Computed values

Within r2SCAN ΔSCF, the metal atom (of those within 4 Å) whose 1s level changes most at an O vacancy (charge +2) in amorphous In-Ga-Zn-O (In:Ga:Zn = 2:1:3) (remark: not checked against measurements; a learned potential made the glass; without the cell's charged background, about 0.2 eV higher per unit of positive charge) is found to have an In 3d binding energy minus its mean value in the defect-free film (averaged over 4 In sites) of 0.10 eV, a minimum In 3d core-level shift (CLS) across 4 In sites, referenced to the mean In binding energy in the defect-free film of -0.10 eV and a XPS binding-energy shift of In 3d from the indium average in the defect-free film (highest value among 4 sites where the probed atom is In) of 0.51 eV. An In atom (with a share of the trapped electrons; neighbours O at 2.27, 2.30, 2.35, 2.44 and 2.51 Å; H at 2.03 Å; nearest metal Ga at 2.73 Å; 1.74 Å from the defect) at an O vacancy holding one H (charge -1; as H on metal; the missing O was bonded to 2 In and 1 Ga; nearest metals Ga at 1.7 Å, In at 1.8 Å, In at 2.2 Å, Ga at 3.3 Å and Zn at 3.5 Å) in a-InGaZnO4 obtained at a quenching rate of 3 K ps⁻¹ was studied in HSE06 ΔSCF on r2SCAN geometries (remark: not checked against measurements; a learned potential made the glass; it may ionize in a larger cell; metals trap two of the electrons, and in HSE06 such forms are almost never as stable as charge +1; without the cell's charged background, about 0.2 eV higher per unit of positive charge), where its In 3d XPS binding energy shift vs. the mean over In atoms in the defect-free film equals -0.25 eV. Within LAK ΔSCF on r2SCAN geometries, an In atom (neighbours O at 2.11, 2.11, 2.18 and 2.20 Å; H at 1.86 Å; nearest metal Zn at 3.03 Å; 1.86 Å from the defect) at an O vacancy holding one H (charge +1; as H on metal; the missing O was bonded to 2 In and 1 Zn; nearest metals Zn at 1.9 Å, In at 1.9 Å, In at 2.1 Å, Zn at 3.4 Å and Zn at 3.5 Å) in a-In-Zn-O (cation ratio In:Zn = 1:1) (remark: not checked against measurements; a learned potential made the glass; without the cell's charged background, about 0.2 eV higher per unit of positive charge) is found to have an In 3d XPS binding energy shift vs. the mean over In atoms in the defect-free film of 0.33 eV. Pb on In's site in bixbyite In2O3 in Ia-3 (charge +1, on the In site with 6 O at 2.13 to 2.23 Å, atom: In with 6 O at 2.11 to 2.26 Å, 3.4 Å from the defect) was studied in HSE06 ΔSCF on r2SCAN geometries (remark: such values missed their lab check, which had only other elements), where its In 3d binding energy shift with respect to the corresponding site in the pristine bulk equals 0.42 eV and its In 3d core-level binding energy shift relative to the average over In sites in the perfect crystal equals 0.44 eV.